DFT results

* Ga2 Sr1 Y1 Zn2 [P3̄m1]: r2SCAN meta-GGA energy of formation -0.57 eV/atom